{"formula": "CoCu₂", "sg": "P6̄m2, no. 187", "case": "(112̄0) surface plane, 4.9 Å thick film", "xc": "GGA-PBEsol", "surface formation energy [J/m²]": 2.2}
{"formula": "SrPd₂Si₂", "case": "(100)-oriented film, about 8 Å thick, with platinum in place of the outermost palladium", "xc": "LDA", "theoretical energy gap [eV]": 0.0}
{"formula": "MoPt₃Ni₃", "sg": "P6₃/m, no. 176", "case": "(0001) surface plane, 4.3 Å thick film", "xc": "GGA-PBEsol", "workfunction [eV]": 5.3}
{"formula": "NbMo2Al8", "case": "(100) film, about 14 Å thick (on the ordered crystal's own axes), with Cu for the outermost Al", "xc": "HSE06", "D(E) averaged from about 0.2 eV below to about 0.2 eV above EF [states/eV per atom]": 0.274}
{"formula": "TaNiGa", "sg": "P6̄m2, no. 187", "case": "(112̄0) surface plane, 6.2 Å thick film", "xc": "optPBE-vdW", "workfunction [eV]": 4.9}
{"formula": "magnesium orthovanadate (Mg₃V₂O₈)", "sg": "Cmce, no. 64", "case": "Se_Mg (site 2 of 2), 1 of 6 replaced", "xc": "r²SCAN", "substitution energy [eV]": 8.1}
{"formula": "ordered Sn₀.₂Ge₀.₈", "sg": "Imma, no. 74", "case": "Sb_Sn, 1 of 6 replaced", "xc": "GGA-PBEsol", "D(E) averaged from about 0.4 eV below to about 0.4 eV above EF [states/eV per atom]": 0.203}
{"formula": "Hf₆CN₂", "sg": "P3̄1m, no. 162", "case": "neutral V_N, 27-site supercell", "xc": "GGA-PBEsol", "D(E) averaged from about 0.4 eV below to about 0.4 eV above EF [states/eV per atom]": 0.732}
{"formula": "ordered Sb₂S₀.₅Te₂.₅", "case": "neutral V_Sb (site 3 of 4) in a sheet, supercell size: 20 atoms, reference: pure elements", "xc": "BLYP", "remark": "doubtful: it includes the strain energy of another functional's geometry", "defect formation energy [eV]": 1.3}
{"formula": "SiGe₃N₄O₂", "sg": "P1, no. 1", "case": "neutral V_O (next to 2 Ge), 30-site supercell", "xc": "HSE06", "theoretical largest energy gap near the Fermi level [eV]": 4.421, "theoretical energy gap between occupied and unoccupied states [eV]": 4.421}
{"formula": "TaWC₂", "sg": "P6̄m2, no. 187", "case": "(112̄0) surface plane, 5.9 Å thick film", "xc": "HSE06", "theoretical energy gap [eV]": 0.0}
{"formula": "AuCu₃Sn₂Bi₂", "sg": "P3m1, no. 156", "xc": "GGA-PBEsol", "bulk modulus [GPa]": 88}
{"formula": "BaBi₂F₁₂", "sg": "P1̄, no. 2", "case": "2D slab, 2-layer", "xc": "r²SCAN+D4", "remark": "doubtful", "harmonic mean of the directional hole effective masses [m₀]": 7.672}
{"formula": "Ba₉Ge₄O", "sg": "C2/m, no. 12", "case": "neutral V_Ba (14-fold site), 28-site supercell", "xc": "r²SCAN", "max. displacement of host atoms [Å]": 1.139}
{"formula": "Sn₂Ge₂SeTe₃", "sg": "R3m, no. 160", "case": "Au_Ge (next to 3 Se and 3 Te), 1 of 8 replaced", "xc": "mBEEF", "remark": "doubtful: it includes the strain energy of another functional's geometry", "substitution energy [eV]": 0.3}
{"formula": "VPtGa", "sg": "I4mm, no. 107", "case": "(110) surface plane, 3.9 Å thick film", "xc": "HSEsol", "D(E) averaged from about 0.2 eV below to about 0.2 eV above EF [states/eV per atom]": 0.654}
{"formula": "TaAsO₅", "case": "(100)-oriented film, about 10 Å thick, orientation given in the ordered crystal's axes, with sulfur in place of the outermost oxygen", "xc": "HSE06", "theoretical smallest direct gap [eV]": 2.504}
{"formula": "niobium digermanide (NbGe₂)", "sg": "P6₄22, no. 181", "xc": "PET-MAD-S 1.6 (machine-learned potential)", "formation energy per atom [eV/atom]": -0.3, "measured": "formation enthalpy -87.1 kJ/mol (hexagonal, 298 K, derived from disproportionation temperature and thermodynamic data)"}
{"formula": "In4GaBAs6", "sg": "P1", "case": "neutral As vacancy (site 5 of 6), 36-atom cell, from the pure elements", "xc": "HSE06", "remark": "doubtful: it includes the strain energy of another functional's geometry", "defect formation energy [eV]": 1.9}
{"formula": "ZrTiCu₂Si₄", "sg": "P4mm, no. 99", "case": "neutral V_Si (next to 4 Si, 2 Ti and 2 Zr), supercell size: 32 atoms, reference: pure elements", "xc": "r²SCAN", "defect formation energy [eV]": 2.1}
{"formula": "TiVRuSn", "sg": "F4̄3m, no. 216", "case": "(110) surface plane, 11.1 Å thick film", "xc": "r²SCAN+D3(BJ)", "theoretical energy gap [eV]": 0.0}
{"formula": "TiNb₇", "sg": "I4/mmm, no. 139", "case": "Zr_Nb (site 1 of 3), 1 of 28 replaced", "xc": "HSE06", "D(E) averaged from about 0.4 eV below to about 0.4 eV above EF [states/eV per atom]": 1.239}
{"formula": "Ti₆Ru₄CuRh", "sg": "I4/mmm, no. 139", "xc": "SevenNet-0 (machine-learned potential)", "polycrystalline shear modulus in the Voigt-Reuss-Hill approximation [GPa]": 36.73, "VRH Young's modulus [GPa]": 103.1, "highest Gamma-point phonon wavenumber of the calculated cell [cm⁻¹]": 240.5, "ΔE_mix vs. P4/mmm Ti₃Ru₂Cu and P4/mmm Ti₃Ru₂Rh [meV atom⁻¹]": 3.111, "ν (Hill average)": 0.403, "longitudinal wave velocity of the polycrystalline aggregate [km s⁻¹]": 5.307}
{"formula": "In2Sn2O7", "sg": "C2/m", "xc": "r²SCAN", "average electron effective mass [m₀]": 0.23}